First-principles data

[HSE06 + spin-orbit coupling] Sc₂WO₆ (space group P321, no. 150), hole carriers (remark: The holes are so heavy that they may hop rather than move in bands, which the calculation assumes): Seebeck coefficient at 900 K (doping 1e+18 per cm³) = 863 μV/K, Seebeck coefficient at 900 K (doping 1e+19 per cm³) = 664 μV/K, Seebeck coefficient at 900 K (doping 1e+20 per cm³) = 466 μV/K, Seebeck coefficient at 900 K (doping 1e+21 per cm³) = 269 μV/K